DFT results

Task: estimate the r2SCAN+rVV10 result for amorphous (In2O3)0.301(SnO2)0.529(Al2O3)0.169 (remark: a learned potential made the glass).
Answer: harmonic vibrational heat capacity per unit mass at 100 K 0.166 J/g·K, harmonic vibrational heat capacity per unit mass at 150 K 0.250 J/g·K, harmonic vibrational heat capacity per unit mass at 200 K 0.317 J/g·K, harmonic vibrational heat capacity per unit mass at 250 K 0.368 J/g·K, harmonic vibrational heat capacity per unit mass at room temperature 0.406 J/g·K and harmonic vibrational heat capacity per unit mass at 400 K 0.455 J/g·K

Q: What does r2SCAN+rVV10 give for amorphous Si0.89Al0.11O1.076N0.579 (remark: a learned potential made the glass)?
A: The harmonic vibrational heat capacity per unit mass at 500 K is 0.968 J/g·K and the harmonic vibrational heat capacity per unit mass at 600 K is 1.04 J/g·K.

Task: estimate the DFT (r2SCAN) result for amorphous Ta75N25 (remark: a learned potential made the glass; some cells are partly ordered).
Answer: harmonic vibrational heat capacity per unit mass at 100 K 0.101 J/g·K, harmonic vibrational heat capacity per unit mass at 150 K 0.125 J/g·K, harmonic vibrational heat capacity per unit mass at 200 K 0.140 J/g·K, harmonic vibrational heat capacity per unit mass at 250 K 0.149 J/g·K, harmonic vibrational heat capacity per unit mass at room temperature 0.156 J/g·K and harmonic vibrational heat capacity per unit mass at 400 K 0.165 J/g·K

Q: What does r2SCAN+rVV10 give for amorphous Sn15Sb33Se52 (at.%) (remark: a learned potential made the glass)?
A: The harmonic vibrational heat capacity per unit mass at 100 K is 0.199 J/g·K, the harmonic vibrational heat capacity per unit mass at 150 K is 0.225 J/g·K, the harmonic vibrational heat capacity per unit mass at 200 K is 0.236 J/g·K, the harmonic vibrational heat capacity per unit mass at 250 K is 0.241 J/g·K, the harmonic vibrational heat capacity per unit mass at room temperature is 0.244 J/g·K and the harmonic vibrational heat capacity per unit mass at 400 K is 0.248 J/g·K.